Simulation summary

Fe10CoPt (space group No. 2) was studied in PBEsol+DMFT, where its calculated band gap equals 0.00 eV.
Ta4TiPt3 (space group Cmmm) was studied in DFT (LDA), where its calculated band gap equals 0.00 eV.
YTiTaO6 (space group No. 163) was studied in vdW-DF-cx (remark: doubtful), where its hole mass (harmonic mean over directions) equals 1.727 m_e.
Within DFT-HSE06, AuSe (space group No. 15) is found to have a calculated band gap of 0.00 eV. As measured, AuSe (α, C2/m) has a band gap of 0.6 eV (bulk).
Within AM05, InAl4P4As (space group No. 160) is found to have a calculated smallest direct gap of 2.054 eV.
Within DFT-r2SCAN, AlGaSe2Te (space group No. 160) is found to have a calculated smallest direct gap of 0.400 eV.
Within r²SCAN+D3(BJ)-ATM, ScVO3 (space group Pnma) (+1% uniaxial strain along [010]) is found to have a calculated band gap of 0.37 eV.
Within SevenNet-0 (machine-learned potential), ScZn3AlO6 (space group R3m) (-1.5% biaxial strain in the (11-20) plane) is found to have an energy relative to the unstrained cell of 3.731 meV/atom and a mean in-plane stress, positive in tension of -3.391 GPa.
MoAu3 (space group No. 139) was studied in DFT-r2SCAN, where its density equals 16.38 g/cm³, its mean distance to the nearest neighbour equals 2.873 Å, its lattice constant a equals 4.235 Å and its mean distance from the Au site to its 12 nearest neighbours equals 2.913 Å.
Within DFT-PBEsol, Ti2PtSiGe (space group No. 71) is found to have a calculated band gap of 0.00 eV.
Within DFT-r2SCAN, Sn7SSe5Te (space group No. 160) (remark: doubtful: the gap is so narrow that the bands may be inverted) is found to have an electron effective mass of 0.13 m_e.
Within GFN1-xTB (tight binding), HfZrTi6N8 (space group No. 69) (+4.5% shear strain between [100] and [010]) is found to have an energy relative to the unstrained cell of 6.380 meV/atom and a shear stress of 4.791 GPa.
ScPb2TaO6 (space group No. 87) (at 6 GPa) was studied in BEEF-vdW (remark: doubtful: it includes the strain energy of another functional's geometry), where its enthalpy relative to the Fm-3m structure equals -14.50 meV/atom.
Within vdW-DF, RuPtAl2 (space group No. 123) (remark: without LO-TO splitting) is found to have a highest zone-center phonon of 304 cm-1.
TaMoCo5Rh (space group No. 123) was studied in DFT-r2SCAN, where its density equals 11.72 g/cm³, its mean distance to the nearest neighbour equals 2.515 Å, its lattice constant a equals 3.644 Å, its lattice constant c equals 7.198 Å and its mean distance from the Rh site to its 12 nearest neighbours equals 2.612 Å.
Within DFT-r2SCAN, GaAl4PAs4 (space group No. 160) is found to have a calculated band gap of 1.61 eV.
CuAg7 (space group No. 225) (+2% biaxial strain in the (100) plane) was studied in MACE-MPA-0 (machine-learned potential), where its energy relative to the unstrained cell equals 5.913 meV/atom and its mean in-plane stress, positive in tension equals 2.679 GPa.
Within vdW-DF-C09, TaTe2 (space group No. 160) (at 6 GPa) is found to have a density of states within about 0.2 eV of the Fermi level of 0.848 states/eV per atom, a mean Fermi velocity of 2.749 10⁵ m/s, a shear modulus (Hill average) of 42.35 GPa, a Young's modulus (Hill average) of 107.8 GPa, an elastic constant C11 of 143.0 GPa and an elastic constant C12 of 51.38 GPa.
Within rev-vdW-DF2, R-Nb2O5 (space group No. 12) (remark: doubtful) is found to have a hole mass (harmonic mean over directions) of 1.944 m_e.
WPd2Cu (space group No. 69) was studied in OFR2, where its density of states within about 0.4 eV of the Fermi level equals 0.753 states/eV per atom.
Within PET-MAD-S 1.6 (machine-learned potential), Sn7Si5 (space group Pm) is found to have a volume of 28.2 Å³/atom.
Within DFT (LDA), anti-CdCl2-type Cs2O (+3% biaxial strain in the (0001) plane) is found to have a calculated band gap of 0.71 eV. As measured, unstrained Cs2O (R-3m) has a band gap of 2.0 eV.
Zr2N2O (space group No. 139) (+3% biaxial strain in the (100) plane) was studied in DFT-HSE06, where its calculated smallest direct gap equals 2.969 eV.
Within DFT-r2SCAN, Mn3Se4 (space group No. 176) (spins alternating (0001) planes) is found to have a volume of 22.7 Å³/atom.